{"compound": "reduced-density amorphous InGaZnO4 (ρ = 5.24 g cm⁻³)", "system": "In atom (with a share of the trapped electrons; neighbours O at 2.13, 2.22 and 2.32 Å; nearest metal Zn at 2.65 Å; 1.7 Å from the defect) at an O vacancy (charge 0; the missing O was bonded to 1 In and 2 Zn; nearest metals In at 1.7 Å, Zn at 1.7 Å, Zn at 2.9 Å, Ga at 3.1 Å and Ga at 3.3 Å)", "method": "LAK on r²SCAN geometries", "remark": "such values missed their lab check, which had only other elements; a learned potential made the glass; the sign means little, as η is near 1", "quadrupole coupling C_Q of ¹¹⁵In [MHz]": -431, "field-gradient asymmetry η": 0.93}
{"compound": "non-crystalline In-Ga oxide of metal composition In:Ga = 1:5", "system": "nearest metal to an H on metal at an O vacancy holding one H (charge -1; with two electrons trapped on metals)", "method": "r²SCAN ΔSCF", "remark": "not checked against measurements; a learned potential made the glass; without the cell's charged background, about 0.2 eV higher per unit of positive charge; some sites include a lasting rearrangement of the glass; most sites are probably less stable than at charge +1", "core-level Ga 2p binding-energy shift (relative to its element's mean in the defect-free film, mean over 6 sites where that is Ga) [eV]": -0.14, "core-level Ga 2p binding-energy shift (relative to its element's mean in the defect-free film, lowest of 6 sites where that is Ga) [eV]": -0.38, "core-level Ga 2p binding-energy shift (relative to its element's mean in the defect-free film, highest of 6 sites where that is Ga) [eV]": 0.11}